Computed values

BEEF-vdW on rev-vdW-DF2 geometries predicts that an ordered monolayer of the phosphonic acid C6H7O3P (R-PO(OH)2 → RPO3H* + ½ H2, R = phenyl) on (110) face of bare molybdenum (packing density 4.09 molecules/nm², 2 per supercell) (remark: this kind of calculation missed its lab check; such changes were mostly too negative) has a change in work function after coating (Δφ) of -2.50 eV.
HSE06 on r2SCAN geometries predicts that a Zn atom (bonded to 4 O at 1.90 to 2.13 Å) in a-InGaZnO4 (low density, 5.24 g/cc) (quenched, defect-free, sample ID 5) (remark: such values missed their lab check; a learned potential made the glass) has a zinc-67 quadrupolar coupling C_Q of -21.2 MHz.
r2SCAN+rVV10 gives wurtzite-type AlN with lithium substituted on 4.17% and tantalum on 4.17% of the cation sites (relaxed lattice parameters and positions (zero stress), one Al44Li2Ta2N48 SQS, no configurational averaging) a static dielectric constant perpendicular to c at fixed strain of 8.20 and a c-axis static dielectric constant, strain-clamped of 10.29.
HISS + transition-state theory with a kT/h prefactor gives an O vacancy near the monoclinic-HfO2(001)/amorphous-SiO2 interface (5.9 Å into the monoclinic HfO2 from interface 1, total charge +2, reaction: H in the O vacancy + H on a nearby anion → the vacancy + H2) (remark: one path at one site in one model; the reactants have a lower arrangement; not checked against measurements) an order of magnitude, log10(k/s⁻¹), of the forward rate with zero-point vibrational energy correction at 125 °C of 0.7 and an order of magnitude, log10(k/s⁻¹), of the forward rate with zero-point vibrational energy correction at 400 °C of 5.9.
RPBE + transition-state theory with a kT/h prefactor gives Ge dangling-bond defect of the Ge_2O≡Ge type near the interface of Al2O3 on Ge(001) (0.3 Å into the Ge from interface 2, the lower (001) face of Ge against Al2O3, total charge 0, reaction: Ge• + H2O → Ge-OH + H) (remark: one path at one site in one model; the bonds that change differ from those named; the released atom ends up bonded, not free; a carrier stays in the bands, so the reacting atoms have another charge; not checked against measurements) an order of magnitude, log10(k/s⁻¹), of the forward rate with zero-point vibrational energy correction at 125 °C of -3.4, an order of magnitude, log10(k/s⁻¹), of the forward rate with zero-point vibrational energy correction at 400 °C of 3.5, a log10 of the ZPE-corrected reverse rate constant in s⁻¹ at 125 °C of -1.1 and a log10 of the ZPE-corrected reverse rate constant in s⁻¹ at 400 °C of 4.9.
HSE06//r2SCAN+rVV10 predicts that the removal of one surface atom as HfCl4(g) on initially bare amorphous HfO2, after replacing 5.0 O per nm² by 2 Cl each (1.20 nm² cell) (remark: not checked against measurements; a rebuilt layer, which a real surface needn't reach; an upper bound; one patch of a glass that a learned potential made) has a removal energy at the easiest site found, with any ligands taken from the surface of 0.84 eV.
a collision-limit estimate on CCSD(T)//PBE0-D3(BJ) predicts that the gas-phase reaction Te(vinyl)2 → Te(vinyl) + vinyl (remark: not checked against measurements) has a common logarithm of an upper bound on the high-pressure-limit rate constant in s⁻¹ at 200 °C of -9.8, a common logarithm of an upper bound on the high-pressure-limit rate constant in s⁻¹ at 300 °C of -4.8 and a common logarithm of an upper bound on the high-pressure-limit rate constant in s⁻¹ at 400 °C of -1.3.
transition-state theory on HSE06-D3(BJ)//r2SCAN+rVV10 gives the reaction O-H* + Ru(dmbd)(CO)3 → O-Ru(CO)3(dmbd·H)* (Ru(dmbd)(CO)3 = tricarbonyl(2,3-dimethylbutadiene)ruthenium) at a full inhibitor layer of trimethoxy(propyl)silane (bound by Si(nPr)(OMe)3 + H* → SiC5H13O2* + CH4O; 2.8 per nm²) on amorphous SiO2 with 4.1 OH per nm² (1.45 nm² cell, gas at 10 Pa) (remark: not checked against measurements; from a constrained structure, not a true saddle; one patch of a glass that a learned potential made; the final products' energy is unknown; the slab has a lower form; with estimated vibrations) a base-10 logarithm of the per-site net rate in s⁻¹ at 150 °C, assuming no competing reactions of -64.0, a base-10 logarithm of the per-site net rate in s⁻¹ at 250 °C, assuming no competing reactions of -52.4 and a base-10 logarithm of the per-site net rate in s⁻¹ at 350 °C, assuming no competing reactions of -44.5.